Relaxed structures from a DFT study of these cases:
- C on O's site with added H near the interface of amorphous SiO2 on amorphous InGaZnO4
- C on O's site near the interface of amorphous SiO2 on amorphous InGaZnO4

They can include metastable forms and reference structures, such as a clean host or a free molecule. Learned potentials proposed many of the starting structures, and made any amorphous part.

A periodic cell (CGa20In20O149Si35Zn20, charge +3, net moment 1 μB), relaxed in r2SCAN:
245
Lattice="11 0 0 0 11 0 0 0 26.3236" pbc="T T T"
O 6.904 4.616 0.05
O 9.604 0.515 0.291
O 6.736 1.917 0.396
O 1.768 7.353 0.385
O 4.671 3.718 0.507
Zn 8.824 2.176 0.603
Ga 6.2 0.211 0.71
Zn 0.389 5.75 0.685
In 5.2 5.755 0.744
O 2.183 2.69 0.779
O 2.154 10.485 0.806
O 9.484 6.193 1.006
O 6.358 7.498 1.282
O 9.472 9.165 1.347
Ga 1.452 8.825 1.452
C 10.628 9.423 1.915
Zn 2.832 4.039 2.149
In 2.076 1.181 2.203
O 8.991 3.209 2.225
In 8.107 6.814 2.334
O 0.908 4.79 2.374
O 6.213 10.729 2.473
O 4.235 5.414 2.62
Zn 5.81 8.828 2.686
Ga 10.638 3.472 2.938
O 10.678 10.129 2.93
O 2.204 8.414 3.078
O 0.365 1.796 3.21
O 5.94 2.75 3.171
O 3.475 10.921 3.178
Zn 7.809 2.455 3.532
O 3.049 2.62 3.519
Ga 5.496 4.449 3.704
Zn 3.56 7.019 3.705
O 7.906 8.431 3.711
O 7.063 5.538 3.781
In 5.077 1.032 4
Zn 7.556 10.291 4.061
Ga 2.474 9.845 4.247
O 5.119 8 4.261
O 8.552 0.862 4.395
Zn 0.719 5.592 4.377
O 10.301 4.266 4.626
In 9.898 7.997 4.701
In 10.624 0.577 4.787
O 2.465 6.064 4.951
Zn 6.754 7.307 5.16
O 6.057 10.661 5.248
O 1.79 0.409 5.295
Ga 2.612 2.14 5.266
O 4.845 4.567 5.422
In 8.369 4.826 5.506
O 7.286 3.065 5.578
O 10.703 9.645 5.609
O 2.868 8.926 5.749
O 4.329 1.805 5.883
O 8.557 6.843 5.855
O 0.218 6.83 6.03
Zn 4.979 9.22 6.079
O 1.888 3.537 6.271
Ga 3.252 4.927 6.336
In 8.028 1.268 6.547
O 10.202 1.73 6.473
Ga 1.946 7.445 6.482
Zn 10.904 3.528 6.622
Ga 5.667 3.451 6.739
O 6.225 7.91 7.039
O 8.319 10.34 7.22
O 9.467 4.708 7.345
In 2.068 10.378 7.334
O 3.098 6.358 7.454
Zn 10.179 9.641 7.532
O 6.653 4.87 7.605
Ga 10.066 6.527 7.554
Ga 4.513 0.936 7.721
O 6.163 1.766 7.653
O 4.246 10.116 7.692
O 4.036 3.838 7.874
Ga 7.575 8.825 7.947
O 2.707 1.281 8.012
O 1.481 8.486 8.025
O 9.258 8.029 8.247
O 8.507 2.192 8.537
Ga 2.389 3.008 8.471
Zn 5.661 6.595 8.459
O 0.348 10.855 8.481
Zn 10.356 1.502 8.583
Ga 7.949 4.016 8.687
O 0.436 6.023 8.746
O 0.528 3.186 8.758
In 2.272 6.974 9.404
Ga 6.725 1.508 9.526
O 4.317 7.669 9.531
O 6.895 9.239 9.609
O 4.947 0.762 9.731
Ga 10.767 4.621 9.731
O 6.588 3.344 9.942
Zn 4.8 4.104 9.901
O 8.94 4.962 9.94
In 4.777 9.631 9.883
Zn 0.863 9.736 10.143
O 3.087 3.026 10.234
O 6.277 6.169 10.412
O 3.489 5.547 10.572
O 2.8 10.166 10.781
O 7.596 0.759 10.934
O 10.254 10.54 10.854
O 1.33 8.038 11.04
In 8.343 9.735 11.044
In 3.11 1.163 11.105
Ga 7.915 5.9 11.243
Ga 4.759 6.757 11.345
O 9.736 2.615 11.437
O 0.53 5.011 11.355
Zn 2.347 4.283 11.552
O 8.931 7.373 11.676
In 7.709 2.677 11.933
Ga 10.554 1.023 11.952
O 1.255 1.728 12.028
O 4.773 8.57 12.027
O 5.64 2.554 12.349
In 0.114 6.965 12.365
O 7.559 4.696 12.592
Zn 10.539 3.918 12.669
In 2.69 8.977 12.775
O 7.582 9.537 12.953
O 3.559 1.15 13.149
O 4.548 5.788 13.074
O 2.17 6.923 13.365
O 9.878 0.113 13.457
O 2.443 4.229 13.478
Si 5.08 1.59 13.569
Zn 8.493 7.915 13.604
Ga 5.742 9.243 13.57
O 5.904 0.19 13.664
O 10.194 5.577 13.662
O 10.391 8.453 13.691
O 1.336 10.232 13.712
In 5.924 4.292 13.938
Si 3.098 5.689 13.908
Zn 7.867 0.228 13.993
In 1.887 2.136 14.085
O 8.185 2.16 14.07
O 10.818 2.733 14.16
Si 10.819 9.944 14.157
O 6.572 7.741 14.375
O 4.043 9.237 14.51
O 5.08 2.599 14.802
Si 9.441 2.62 15.028
Si 9.734 5.537 15.219
O 8.616 6.727 15.415
O 3.415 5.707 15.487
O 9.079 4.105 15.57
O 6.35 5.327 15.589
Si 6.956 6.778 15.639
O 10.394 10.082 15.727
O 2.02 2.099 16.063
O 0.018 5.793 16.142
Si 4.014 9.732 16.082
O 5.377 10.59 16.23
O 9.712 1.608 16.252
O 7.893 10.818 16.361
O 2.72 10.597 16.47
Si 9.504 0.056 16.658
Si 3.572 5.162 17.021
O 6.601 7.495 17.034
O 4.368 3.781 17.064
O 4.156 8.515 17.117
Si 6.501 0.211 17.185
Si 2.434 1.047 17.187
O 6.298 1.806 17.308
O 2.068 4.996 17.618
Si 0.558 5.569 17.64
Si 4.968 2.554 17.898
Si 5.215 7.559 17.881
O 3.786 1.449 18.01
O 4.43 6.16 17.971
O 9.866 10.79 18.195
O 1.252 0.906 18.287
O 0.553 7.034 18.335
O 10.562 4.575 18.456
O 6.478 10.56 18.665
Si 10.873 0.713 19.086
O 10.034 2.086 19.304
O 5.707 8.129 19.327
O 5.448 3.101 19.358
O 2.603 8.195 19.612
Si 10.338 3.605 19.727
Si 1.196 7.397 19.756
Si 5.887 9.662 19.867
O 3.176 3.913 20.329
O 4.38 10.04 20.359
O 0.178 0.006 20.503
O 1.486 6.02 20.549
O 0.682 3.508 20.603
Si 4.761 3.858 20.587
O 0.203 8.353 20.61
O 9.175 4.197 20.726
O 5.225 5.407 20.764
Si 3.346 8.909 20.868
Si 1.847 4.519 20.985
O 6.807 9.852 21.183
Si 0.607 9.729 21.379
O 4.058 7.718 21.741
O 2.194 9.663 21.73
O 5.069 3.073 21.974
Si 5.02 6.444 21.978
Si 8.886 3.99 22.295
O 6.508 6.956 22.328
O 7.656 2.99 22.522
O 2.005 4.559 22.593
Si 6.745 10.379 22.725
O 10.843 9.8 22.8
O 6.115 0.862 22.872
Si 6.188 2.461 22.949
O 8.927 7.982 22.851
O 10.234 3.514 23.054
O 8.51 5.387 23.131
Si 7.823 6.877 23.202
O 8.305 10.524 23.21
O 4.425 5.579 23.256
Si 9.44 9.408 23.437
Si 2.954 5.09 23.749
O 5.946 9.363 23.677
O 2.312 6.468 24.375
O 5.875 2.961 24.476
Si 10.596 3.521 24.627
O 2.978 3.862 24.832
O 7.483 6.969 24.818
O 0.766 2.45 24.913
O 2.777 9.175 25.022
O 9.658 9.267 25.06
O 2.991 1.054 25.197
O 10.917 5.022 25.248
O 9.166 3.253 25.384
Si 2.788 7.581 25.413
Si 2.284 2.53 25.471
In 6.091 8.486 25.473
In 8.701 5.355 25.587
Si 3.177 10.559 25.821
O 4.337 7.26 25.871
Si 6.011 3.245 26.052
O 7.41 9.989 26.29
Si 9.045 10.091 26.296
O 4.737 10.347 26.285

A periodic cell (CGa20In20O149Si35Zn20, charge -1, net moment 1 μB), relaxed in r2SCAN:
245
Lattice="11 0 0 0 11 0 0 0 26.3236" pbc="T T T"
Si 8.944 10.183 0.073
O 9.455 0.657 0.327
O 6.538 2.066 0.42
O 1.768 7.415 0.401
Ga 6.091 0.307 0.641
Zn 8.681 2.291 0.623
O 4.436 3.861 0.55
Zn 0.625 5.812 0.683
O 2.173 2.421 0.784
O 2.021 10.326 0.795
In 5.172 5.972 0.856
O 6.05 7.892 1.281
O 9.2 9.244 1.337
In 8.219 7.501 1.817
Ga 1.426 8.706 1.865
Zn 3.044 3.846 2.026
O 10.378 6.67 2.037
O 9.125 3.389 2.19
O 1.203 4.692 2.247
In 2.029 0.954 2.264
O 6.205 10.826 2.403
Zn 5.03 9.154 2.597
O 4.406 5.431 2.727
C 0.144 7.473 2.808
O 3.067 8.437 2.812
Ga 10.808 3.592 2.889
O 6.119 2.842 3.173
O 0.992 10.234 3.221
O 0.51 1.971 3.303
O 3.719 10.905 3.265
O 3.237 2.51 3.48
Zn 7.992 2.512 3.479
O 8.106 8.426 3.724
Zn 7.659 10.28 3.68
Ga 5.674 4.513 3.773
Zn 3.847 6.973 3.873
In 5.213 1.153 3.99
O 7.13 5.615 3.986
Zn 0.905 5.907 4.057
Ga 2.543 9.81 4.15
O 8.711 0.845 4.157
O 5.27 8.208 4.388
In 10.794 0.544 4.647
O 10.515 4.487 4.553
In 10.067 8.111 4.641
O 2.57 6.099 5
Zn 6.961 7.371 5.005
Ga 2.722 2.175 5.219
O 6.413 10.865 5.232
O 1.889 0.542 5.445
In 8.535 4.9 5.407
O 4.891 4.518 5.456
O 7.445 3.099 5.585
O 2.741 8.979 5.728
O 10.367 9.819 5.712
O 4.419 1.82 5.93
O 8.78 6.908 5.906
Zn 5.27 9.35 5.995
O 0.339 7.007 6.114
In 8.042 1.126 6.293
O 10.221 1.796 6.307
O 2.009 3.514 6.336
Ga 3.315 4.936 6.339
Zn 10.99 3.588 6.36
Ga 2.039 7.485 6.548
Ga 5.798 3.451 6.721
O 6.367 7.908 7.012
O 9.586 4.722 7.324
In 2.166 10.456 7.273
O 3.172 6.354 7.491
Ga 10.101 6.626 7.465
O 6.296 1.788 7.606
Zn 10.107 9.82 7.614
O 4.401 10.122 7.567
Ga 4.66 0.946 7.716
O 6.717 4.872 7.66
O 8.196 10.554 7.693
O 4.149 3.854 7.923
Ga 7.637 8.805 7.98
O 1.721 8.594 8.198
O 2.888 1.229 8.266
Zn 10.489 1.617 8.327
O 9.345 8.118 8.326
Zn 5.735 6.561 8.374
O 0.439 10.947 8.42
O 8.647 2.192 8.491
Ga 2.513 3.012 8.45
Ga 8.082 3.981 8.601
O 0.674 3.216 8.77
O 0.454 6.143 8.772
Ga 7.041 1.362 9.368
In 2.362 6.931 9.424
O 4.439 7.596 9.518
Ga 10.851 4.658 9.632
O 5.194 0.657 9.686
O 6.931 8.961 9.689
In 4.869 9.57 9.769
O 6.748 3.212 9.914
Zn 4.974 4.055 9.859
O 9.017 4.896 9.935
Zn 1.005 9.612 9.943
O 3.243 3.022 10.262
O 6.289 5.974 10.443
O 3.507 5.54 10.605
O 2.928 10.091 10.733
O 10.393 10.299 10.806
O 7.785 0.628 10.909
In 3.21 1.099 10.934
In 8.471 9.537 10.938
O 1.43 7.995 11.094
Ga 7.965 5.801 11.213
O 0.585 4.949 11.318
Ga 4.812 6.692 11.329
O 9.81 2.514 11.403
Zn 2.413 4.227 11.531
O 8.988 7.265 11.669
Ga 10.61 0.882 11.757
In 7.772 2.642 11.79
O 1.315 1.573 11.918
O 4.795 8.455 12.055
O 5.735 2.493 12.341
In 0.18 6.876 12.334
Zn 10.615 3.816 12.598
O 7.648 4.62 12.599
In 2.716 8.92 12.714
O 7.608 9.407 12.845
O 3.625 1.084 13.035
O 4.586 5.684 13.101
O 9.949 0.039 13.336
O 2.204 6.84 13.381
Si 5.128 1.507 13.516
O 2.466 4.135 13.467
Ga 5.771 9.167 13.532
O 5.947 0.098 13.597
Zn 7.928 0.19 13.582
O 10.265 5.477 13.639
Zn 8.533 7.838 13.579
O 10.433 8.373 13.658
O 1.382 10.161 13.76
In 5.98 4.183 13.89
Si 3.121 5.595 13.898
In 1.906 1.97 13.961
O 8.223 2.064 13.973
O 10.868 2.655 14.13
Si 10.836 9.877 14.102
O 6.617 7.731 14.432
O 4.062 9.2 14.492
O 5.12 2.49 14.774
Si 9.465 2.512 14.941
Si 9.749 5.417 15.168
O 8.638 6.614 15.374
O 9.071 3.991 15.495
O 6.349 5.256 15.545
O 3.379 5.651 15.496
Si 6.983 6.692 15.632
O 10.305 10.006 15.647
O 2.072 1.959 15.95
Si 4.032 9.68 16.058
O 9.696 1.519 16.191
O 10.994 5.653 16.151
O 5.33 10.628 16.206
O 2.71 10.471 16.525
O 7.849 10.75 16.476
Si 9.457 10.979 16.619
O 4.319 3.728 17.042
Si 3.535 5.118 17.021
Si 2.431 0.968 17.139
O 6.657 7.342 17.075
O 4.25 8.453 17.074
Si 6.451 0.192 17.203
O 6.273 1.793 17.361
O 2.038 4.966 17.651
Si 0.504 5.48 17.661
Si 4.919 2.524 17.91
Si 5.252 7.478 17.88
O 3.753 1.402 17.996
O 4.415 6.104 17.968
O 9.906 10.706 18.137
O 1.229 0.913 18.225
O 0.433 6.964 18.319
O 10.526 4.487 18.499
O 6.324 10.527 18.669
Si 10.866 0.663 19.032
O 9.989 2.008 19.266
O 5.697 8.069 19.33
O 5.335 3.108 19.37
O 2.471 8.081 19.614
Si 10.273 3.509 19.771
Si 1.035 7.338 19.759
Si 5.778 9.612 19.877
O 3.084 4.013 20.327
O 4.245 9.915 20.331
O 0.19 10.971 20.445
O 0.625 3.402 20.637
Si 4.664 3.874 20.608
O 1.239 5.958 20.569
O 0.055 8.335 20.572
O 9.094 4.051 20.755
O 5.214 5.386 20.819
Si 3.219 8.794 20.875
Si 1.724 4.493 21.026
O 6.683 9.885 21.174
Si 0.495 9.689 21.369
O 3.909 7.606 21.743
O 2.074 9.556 21.727
O 4.907 3.045 21.968
Si 4.927 6.389 22.061
Si 8.749 4.053 22.347
O 6.346 7.011 22.442
O 7.477 3.096 22.613
O 1.877 4.543 22.616
Si 6.641 10.429 22.723
O 6 0.909 22.841
O 10.709 9.835 22.753
O 8.413 5.522 22.928
O 8.765 8.092 22.895
Si 6.021 2.5 23
O 8.208 10.63 23.135
O 10.071 3.616 23.177
O 4.291 5.473 23.271
Si 7.715 6.931 23.274
Si 9.314 9.508 23.475
O 5.828 9.423 23.649
Si 2.82 5.017 23.814
O 2.207 6.404 24.421
O 5.585 2.946 24.503
O 2.779 3.735 24.828
Si 10.373 3.708 24.773
O 7.381 7.032 24.864
O 2.719 9.137 24.916
O 2.631 0.928 25.051
O 0.479 2.566 25.088
O 9.575 9.46 25.064
O 10.777 5.172 25.402
Si 2.719 7.576 25.414
Si 2.044 2.413 25.492
O 8.921 3.525 25.498
In 5.973 8.601 25.488
O 4.286 7.229 25.738
Si 2.974 10.503 25.795
Si 5.75 3.346 26.067
O 7.286 10.213 26.09
In 8.545 5.574 26.181
O 6.606 4.727 26.26
O 4.563 10.475 26.256

A periodic cell (CGa20In20O149Si35Zn20, charge +4), relaxed in r2SCAN:
245
Lattice="11 0 0 0 11 0 0 0 26.3236" pbc="T T T"
O 6.926 4.617 0.101
O 9.63 0.45 0.352
O 6.787 1.888 0.359
O 1.726 7.388 0.368
O 4.703 3.666 0.477
Zn 8.873 2.134 0.573
Ga 6.243 0.19 0.67
In 5.143 5.717 0.678
Zn 0.377 5.763 0.733
O 2.194 2.742 0.804
O 2.147 10.523 0.804
O 9.462 6.201 1.092
O 6.286 7.476 1.29
Ga 1.452 8.875 1.434
O 9.442 9.117 1.403
C 10.572 9.203 2.029
In 2.164 1.206 2.202
O 9.016 3.145 2.213
Zn 2.777 4.073 2.196
In 7.982 6.739 2.339
O 0.878 4.788 2.433
O 6.268 10.667 2.433
O 4.234 5.384 2.596
Zn 5.651 8.833 2.615
Ga 10.65 3.395 2.948
O 2.318 8.433 3.006
O 0.368 1.677 3.141
O 5.984 2.692 3.088
O 3.588 10.92 3.127
O 10.576 9.406 3.265
Zn 7.877 2.333 3.518
O 3.049 2.647 3.543
Ga 5.496 4.37 3.642
Zn 3.574 6.975 3.69
O 7.054 5.47 3.811
O 8.022 8.284 3.796
Zn 7.579 10.178 3.935
In 5.173 1.005 3.985
O 5.148 7.964 4.228
Ga 2.601 9.831 4.204
O 8.673 0.68 4.32
Zn 0.737 5.462 4.497
O 10.298 4.165 4.64
In 10.727 0.528 4.807
O 2.495 6.046 4.999
In 9.702 8.293 5.133
O 1.907 0.405 5.228
Zn 6.732 7.183 5.154
O 6.142 10.611 5.211
Ga 2.697 2.143 5.301
O 4.882 4.486 5.372
O 7.34 2.808 5.451
In 8.305 4.673 5.586
O 2.945 8.902 5.708
O 10.962 9.712 5.848
O 4.434 1.797 5.862
O 8.562 6.724 5.905
O 0.199 6.868 5.896
Zn 5.028 9.232 6.075
O 1.937 3.554 6.27
Ga 3.361 4.908 6.367
Ga 2 7.414 6.417
In 8.073 1.062 6.51
O 10.24 1.629 6.494
Ga 5.702 3.254 6.628
Zn 10.955 3.415 6.619
O 6.205 7.848 7.024
O 8.429 10.044 6.978
O 6.839 4.589 7.345
O 9.561 4.596 7.323
In 2.056 10.333 7.272
O 3.304 6.415 7.441
Ga 10.089 6.416 7.478
O 6.214 1.588 7.637
O 4.232 10.07 7.705
Ga 4.513 0.878 7.768
Zn 10.296 9.531 7.773
O 2.71 1.295 7.863
O 4.097 3.807 7.859
O 1.454 8.41 7.926
Ga 7.601 8.694 7.955
O 9.295 7.904 8.258
Zn 5.196 6.817 8.353
O 8.533 2.053 8.524
Ga 2.42 2.986 8.477
Zn 10.395 1.443 8.637
Ga 7.99 3.898 8.634
O 0.499 5.922 8.632
O 0.456 10.828 8.577
O 0.552 3.125 8.788
In 2.154 7.017 9.425
Ga 6.734 1.469 9.509
O 4.138 7.811 9.639
O 6.916 9.304 9.552
O 4.905 0.79 9.742
Ga 10.751 4.592 9.695
O 8.912 4.979 9.845
O 6.604 3.317 9.878
Zn 4.837 4.178 9.862
In 4.788 9.697 9.995
O 3.116 3.051 10.226
O 6.128 6.146 10.27
Zn 0.888 9.883 10.319
O 3.412 5.592 10.527
O 10.197 10.661 10.834
O 2.804 10.235 10.917
O 7.529 0.754 10.971
O 1.238 8.098 11.02
Ga 7.816 5.93 11.1
In 8.324 9.755 11.084
In 3.127 1.242 11.201
O 0.481 5.063 11.317
Ga 4.686 6.786 11.332
O 9.677 2.685 11.417
Zn 2.304 4.312 11.52
O 8.81 7.409 11.61
In 7.64 2.702 11.918
Ga 10.514 1.119 11.98
O 1.23 1.805 12.036
O 4.798 8.605 12.047
O 5.562 2.567 12.31
In 0.072 7.009 12.356
O 7.477 4.753 12.489
Zn 10.461 3.997 12.648
In 2.694 9.029 12.842
O 4.507 5.829 13.043
O 7.564 9.582 12.991
O 3.516 1.212 13.246
O 2.142 6.975 13.347
O 9.841 0.172 13.455
O 2.396 4.287 13.453
Si 5.059 1.647 13.592
Zn 8.431 7.904 13.575
O 10.315 8.507 13.629
Ga 5.735 9.287 13.604
O 5.873 0.24 13.674
O 10.138 5.643 13.654
O 1.283 10.257 13.699
In 5.916 4.373 13.922
Si 3.064 5.734 13.894
Zn 7.833 0.278 14.032
O 8.146 2.222 14.05
In 1.835 2.228 14.116
O 10.768 2.795 14.127
Si 10.765 9.981 14.138
O 6.54 7.761 14.378
O 4.032 9.273 14.537
O 5.125 2.68 14.799
Si 9.402 2.672 15.016
Si 9.709 5.591 15.229
O 8.598 6.782 15.434
O 3.404 5.742 15.466
O 9.051 4.156 15.564
O 6.345 5.369 15.594
Si 6.938 6.825 15.658
O 10.35 10.101 15.709
O 1.986 2.171 16.09
O 0.008 5.832 16.134
Si 3.994 9.786 16.109
O 9.694 1.643 16.219
O 5.365 10.629 16.242
O 7.873 10.863 16.353
O 2.703 10.667 16.464
Si 9.486 0.093 16.647
Si 3.563 5.2 17.008
O 6.57 7.553 17.039
O 4.368 3.825 17.05
O 4.124 8.574 17.148
Si 6.489 0.25 17.199
Si 2.418 1.108 17.202
O 6.29 1.845 17.309
O 2.06 5.022 17.596
Si 0.553 5.601 17.634
Si 4.966 2.605 17.897
Si 5.189 7.608 17.895
O 3.777 1.506 18.013
O 4.409 6.205 17.959
O 9.857 10.834 18.179
O 1.244 0.946 18.305
O 0.563 7.061 18.337
O 10.558 4.604 18.444
O 6.477 10.595 18.677
Si 10.858 0.746 19.09
O 10.019 2.12 19.308
O 5.462 3.16 19.346
O 5.694 8.165 19.34
O 2.608 8.228 19.622
Si 10.346 3.637 19.721
Si 1.206 7.42 19.761
Si 5.886 9.697 19.882
O 3.198 3.933 20.349
O 4.381 10.082 20.376
O 0.149 0.023 20.502
O 1.506 6.041 20.549
O 0.701 3.528 20.579
Si 4.786 3.9 20.59
O 0.207 8.368 20.617
O 9.206 4.245 20.737
O 5.229 5.457 20.768
Si 3.343 8.951 20.879
Si 1.859 4.537 20.983
O 6.812 9.871 21.199
Si 0.597 9.751 21.377
O 2.184 9.704 21.732
O 4.06 7.763 21.756
O 5.133 3.112 21.967
Si 5.017 6.487 21.985
Si 8.919 4.002 22.299
O 6.505 6.987 22.364
O 7.724 2.955 22.503
O 2.002 4.568 22.596
Si 6.739 10.386 22.744
O 10.832 9.815 22.802
O 6.136 0.88 22.89
Si 6.242 2.478 22.936
O 8.949 7.955 22.874
O 10.275 3.56 23.069
O 8.49 5.37 23.157
Si 7.827 6.866 23.22
O 4.414 5.618 23.26
O 8.289 10.48 23.276
Si 9.452 9.385 23.457
Si 2.942 5.13 23.742
O 5.89 9.396 23.685
O 2.281 6.509 24.35
O 5.953 3.01 24.459
Si 10.615 3.55 24.643
O 7.487 6.966 24.842
O 0.792 2.49 24.94
O 2.981 3.927 24.858
O 2.768 9.21 25.028
O 9.709 9.222 25.082
O 3.022 1.101 25.232
O 10.905 5.053 25.296
O 9.185 3.257 25.391
Si 2.754 7.611 25.398
In 6.072 8.472 25.447
Si 2.311 2.582 25.494
In 8.71 5.363 25.625
Si 3.187 10.59 25.822
O 4.302 7.268 25.862
Si 6.065 3.232 26.043
O 7.437 9.939 26.279
Si 9.075 10.037 26.307
O 4.739 10.348 26.305

A periodic cell (CGa20In20O149Si35Zn20, charge +2), relaxed in r2SCAN:
245
Lattice="11 0 0 0 11 0 0 0 26.3236" pbc="T T T"
O 6.909 4.608 0.036
O 7.423 10.03 0.003
O 9.616 0.583 0.237
O 6.715 1.937 0.415
O 1.803 7.332 0.385
O 4.66 3.766 0.523
Zn 8.808 2.219 0.618
Ga 6.183 0.227 0.744
Zn 0.405 5.744 0.651
O 2.195 2.635 0.753
In 5.28 5.788 0.814
O 2.174 10.458 0.792
O 9.519 6.241 0.927
O 6.453 7.509 1.292
O 9.503 9.275 1.392
Ga 1.477 8.792 1.458
C 10.697 9.494 1.9
Zn 2.891 4.011 2.101
In 2.029 1.154 2.201
O 9.01 3.25 2.232
O 0.947 4.784 2.321
In 8.276 6.887 2.395
O 6.164 10.764 2.499
O 4.253 5.431 2.643
Zn 5.888 8.811 2.74
O 10.853 10.319 2.814
Ga 10.66 3.525 2.952
O 2.214 8.397 3.086
O 5.933 2.79 3.191
O 3.419 10.921 3.201
O 0.399 1.874 3.276
Zn 7.798 2.509 3.524
O 3.072 2.602 3.491
Ga 5.519 4.493 3.74
Zn 3.554 7.014 3.743
O 7.758 8.503 3.716
O 7.081 5.58 3.789
In 5.03 1.063 3.986
Zn 7.535 10.335 4.144
Zn 0.655 5.777 4.226
O 5.076 8.029 4.309
Ga 2.419 9.836 4.256
O 8.525 0.92 4.382
O 10.329 4.329 4.633
In 9.973 7.894 4.554
In 10.59 0.596 4.771
O 2.407 6.064 4.944
Ga 2.567 2.146 5.226
Zn 6.771 7.358 5.172
O 1.744 0.418 5.314
O 6.014 10.733 5.281
O 4.82 4.601 5.44
In 8.396 4.895 5.481
O 10.606 9.633 5.497
O 7.275 3.15 5.6
O 2.792 8.942 5.78
O 4.267 1.81 5.884
O 8.573 6.905 5.887
O 0.204 6.884 6.12
Zn 4.957 9.236 6.056
O 1.878 3.517 6.293
Ga 3.196 4.943 6.308
O 10.17 1.787 6.441
In 7.994 1.332 6.53
Ga 1.902 7.469 6.544
Zn 10.888 3.592 6.57
Ga 5.655 3.519 6.764
O 6.207 7.937 7.047
O 8.263 10.396 7.196
In 2.055 10.41 7.338
O 9.439 4.744 7.365
Zn 10.119 9.677 7.409
O 3.041 6.344 7.467
O 6.137 1.822 7.647
Ga 10.017 6.59 7.566
Ga 4.504 0.959 7.682
O 6.62 4.918 7.667
O 4.243 10.135 7.673
O 4.019 3.858 7.88
Ga 7.554 8.865 7.929
O 2.707 1.27 8.095
O 1.527 8.535 8.133
O 9.239 8.106 8.286
Ga 2.375 3.02 8.448
O 0.285 10.866 8.406
Zn 10.35 1.541 8.516
O 8.489 2.211 8.532
Zn 5.687 6.609 8.475
O 0.518 3.214 8.746
Ga 7.947 4.039 8.686
O 0.384 6.09 8.797
In 2.279 6.948 9.432
Ga 6.724 1.513 9.519
O 4.327 7.652 9.533
O 6.873 9.25 9.599
O 4.961 0.76 9.724
Ga 10.763 4.641 9.725
In 4.757 9.63 9.839
Zn 4.79 4.098 9.876
O 6.585 3.348 9.956
O 8.935 4.933 9.978
Zn 0.852 9.659 10.033
O 3.076 3.032 10.228
O 6.299 6.191 10.448
O 3.503 5.541 10.593
O 2.79 10.15 10.743
O 10.282 10.473 10.844
O 7.618 0.756 10.919
In 3.1 1.148 11.048
In 8.352 9.717 10.996
O 1.349 8.022 11.076
Ga 7.925 5.889 11.27
O 9.753 2.58 11.443
O 0.54 4.99 11.358
Ga 4.77 6.753 11.356
Zn 2.357 4.268 11.559
O 8.956 7.352 11.691
Ga 10.566 0.974 11.912
In 7.729 2.682 11.912
O 1.258 1.695 12.019
O 4.756 8.559 12.033
O 5.671 2.543 12.365
In 0.119 6.94 12.373
O 7.569 4.683 12.617
Zn 10.574 3.876 12.666
In 2.676 8.965 12.748
O 7.573 9.519 12.906
O 3.572 1.128 13.102
O 4.552 5.772 13.091
O 9.889 0.087 13.44
O 2.17 6.902 13.386
O 2.45 4.205 13.486
Si 5.081 1.568 13.559
Zn 8.5 7.922 13.596
Ga 5.736 9.23 13.558
O 5.908 0.17 13.674
O 10.21 5.539 13.665
O 10.402 8.432 13.71
O 1.347 10.221 13.732
Zn 7.88 0.22 13.903
In 5.919 4.262 13.935
Si 3.099 5.668 13.916
In 1.898 2.087 14.065
O 8.195 2.139 14.064
O 10.834 2.709 14.177
Si 10.826 9.928 14.159
O 6.59 7.751 14.388
O 4.041 9.223 14.509
O 5.05 2.572 14.798
Si 9.448 2.595 15.027
Si 9.737 5.507 15.214
O 8.622 6.699 15.409
O 3.412 5.686 15.499
O 9.079 4.078 15.572
O 6.343 5.317 15.578
Si 6.965 6.762 15.634
O 10.392 10.074 15.727
O 2.03 2.053 16.047
O 0.016 5.765 16.148
Si 4.018 9.703 16.081
O 5.372 10.571 16.243
O 9.703 1.589 16.261
O 7.892 10.786 16.394
O 2.719 10.554 16.492
Si 9.498 0.036 16.665
Si 3.573 5.144 17.029
O 6.617 7.462 17.042
O 4.365 3.76 17.074
O 4.17 8.481 17.111
Si 6.5 0.19 17.193
Si 2.438 1.014 17.184
O 6.297 1.788 17.31
O 2.07 4.984 17.633
Si 0.555 5.546 17.645
Si 4.966 2.53 17.901
Si 5.229 7.533 17.882
O 3.786 1.424 18.01
O 4.439 6.136 17.981
O 9.879 10.767 18.199
O 1.258 0.892 18.291
O 0.537 7.014 18.34
O 10.565 4.548 18.464
O 6.465 10.553 18.681
Si 10.882 0.69 19.09
O 10.04 2.061 19.315
O 5.715 8.112 19.329
O 5.44 3.067 19.366
O 2.592 8.171 19.613
Si 10.338 3.581 19.737
Si 1.182 7.379 19.76
Si 5.883 9.644 19.878
O 3.172 3.909 20.327
O 4.371 10.008 20.365
O 0.191 10.985 20.51
O 0.681 3.491 20.615
Si 4.756 3.83 20.593
O 1.467 6.002 20.553
O 0.194 8.336 20.617
O 9.163 4.17 20.721
O 5.244 5.373 20.766
Si 3.342 8.874 20.872
Si 1.844 4.506 20.993
O 6.797 9.842 21.196
Si 0.607 9.706 21.392
O 4.057 7.677 21.734
O 2.194 9.625 21.74
O 5.045 3.036 21.979
Si 5.033 6.414 21.977
Si 8.872 3.982 22.295
O 6.517 6.947 22.308
O 7.625 3.001 22.531
O 2.013 4.556 22.596
Si 6.758 10.369 22.741
O 10.852 9.786 22.816
O 6.115 0.848 22.892
O 8.926 7.991 22.866
Si 6.168 2.448 22.967
O 10.218 3.486 23.041
O 8.52 5.392 23.11
Si 7.822 6.878 23.201
O 8.325 10.54 23.194
O 4.447 5.54 23.251
Si 9.443 9.415 23.458
O 6 9.337 23.704
Si 2.977 5.055 23.758
O 2.363 6.433 24.398
O 5.843 2.949 24.489
Si 10.597 3.507 24.614
O 2.992 3.802 24.809
O 7.477 6.956 24.809
O 0.758 2.422 24.887
O 2.812 9.141 25.01
O 9.645 9.29 25.083
O 2.981 1.01 25.154
O 10.945 5.002 25.211
Si 2.276 2.482 25.447
O 9.163 3.26 25.373
Si 2.837 7.556 25.429
In 6.135 8.49 25.527
In 8.707 5.356 25.581
Si 3.191 10.532 25.809
O 4.382 7.251 25.898
Si 5.987 3.26 26.064
Si 9.055 10.146 26.315
O 4.755 10.348 26.267
